CoNiB2 in P4/mmm by AM05 -> electronic density of states near the Fermi level (within about 0.2 eV) 0.496 states/eV per atom, average vF 3.368 10⁵ m/s